Simulation summary

Crystal; Case; Functional; Remark; Result
Si–Si bond oxidation by H2O2 in the presence of HF in water (SiH(SiH3)F-SiH3 cluster model of Si); 3 extra waters included explicitly, relative to the preassociated etchant at 1 M, multistep oxidation path; DLPNO-CCSD(T)/CBS//B3LYP-D4 plus ωB97M-V/SMD solvation; "this method missed its lab check; in ωB97M-V/SMD it lies below a neighboring minimum, so is no barrier from that side"; ΔG at 25 °C from the separated reactants to the first transition state (Si–O bond formation with hydrogen transfer) 51.8 kJ/mol
the aqueous cleavage of the V-O bond of VO(OH)2-OVO(OH)2 (a cluster model of V2O5) by H3PO4; 3 further explicit waters, etchant at 1 mol/L, a path on which the metal first binds the new group; PBE0-D3(BJ)/SMD//B3LYP-D4; "this method missed its lab check; in ωB97M-V/SMD it lies below a neighboring minimum, so is no barrier from that side; includes the metal's uptake of water; the metal may hold too few waters; forms with a further bridge, which can be much lower, were left out"; Gibbs free energy of the first transition state (V-O bond formation) relative to the separated reactants at 25 °C 30.4 kJ/mol
oxidation of the Si–C bond in Si(OH)F2-CH3 (a cluster model of a low-k organosilicate dielectric) by aqueous H2O2; 1 M etchant, +3 explicit H2O, multi-step oxidation; DLPNO-CCSD(T)/CBS//B3LYP-D4 plus ωB97M-V/SMD solvation; "this method missed its lab check; in ωB97M-V/SMD it lies below a neighboring minimum, so is no barrier from that side"; ΔG at 25 °C from the separated reactants to the first transition state (Si–O bond formation with hydrogen transfer) 60.5 kJ/mol